Computed values

Crystal  Space group  Method  Remark  Mixing energy relative to V2Co and Zr2Co in the I4/mcm structure [meV/atom]
ZrVCo  Imma  DFT (r2SCAN)  doubtful: the cell and its end members may not have kept one structure  -66.59